We ran r²SCAN+U on Ni16CoSi7O32 (Cm) and found that its ρ_calc is 5.01 g/cm^3 and its signed distance to the hull of all other phases (positive above) is 30 meV atom⁻¹.
We ran the study of doping limits (r²SCAN, against HSE06's band edges) on CsGaTeS (C2/c) and found that its depth of the n-type pinning level below the bottom of the conduction band is 0.60 eV.
We ran r²SCAN+rVV10 on Cs2SiSe3 (C2/m) and found that its area-averaged γ of the equilibrium crystal shape (ECS) is 0.23 J/m2, its percentage of total facet area from the dominant form in the equilibrium morphology is 36 %, its degree of flatness of the equilibrium particle shape is 1.14, its elongation of the equilibrium crystal shape is 1.21, its sphericity of the Wulff shape is 0.90 and its formation energy of a 5 nm nanoparticle is -1.119 eV per atom.
When RbY4Ge5 (Cmcm) is calculated with PBEsol, the formation energy is -0.78 eV per atom.
We ran HSE06 on CsAlSe2 (C2/c) and found that its calculated E_gap is 3.77 eV.
When LiMgZn2GaO5 (P21) is calculated with r2SCAN, the volume is 11.4 Å3/atom.
When AsON (Pmn21) is calculated with r²SCAN+rVV10, the bulk modulus is 92 GPa.
When KNa3Pd4P8 (P-1) is calculated with r2SCAN, the net spin moment is 0.00 Bohr magnetons per atom.
When LaI2Br (Cmcm) is calculated with r²SCAN+rVV10, the ρ_calc is 4.23 g/cm^3, the signed distance to the hull of all other phases (positive above) is 50 meV atom⁻¹ and the cohesive energy of the solid is 4.05 eV per atom.
When the (110) surface of W7Mo (Im-3m) is calculated with r2SCAN, the surface energy is 3.47 J/m2.
We ran r2SCAN on the (110) surface of FeRuRhGe (F-43m) and found that its surface energy is 1.78 J/m2.
We ran r²SCAN+U on Ba2CuTeO6 (I4/mmm) and found that its bulk modulus is 121 GPa.
When NaPb14GdS16 (I4/mmm) is calculated with r²SCAN+rVV10 (remark: the magnetic order is undecided), the max. atomic moment is 6.98 μB, the spontaneous magnetization is 0.10 T and the energy of the lowest non-ferromagnetic order relative to the ferromagnetic state is -2 meV per magnetic atom.
We ran r²SCAN+rVV10 on the (011) surface of Tl2ZnCl4 (Pnma) and found that its surface energy is 0.23 J/m2.
We ran r2SCAN on LaHf2Os2 (I4/mmm) and found that its net spin moment is 0.00 Bohr magnetons per atom.
When ZnBeAlPN4 (Pc) is calculated with r2SCAN, the G-modulus is 140 GPa and the modulus of elasticity is 344 GPa.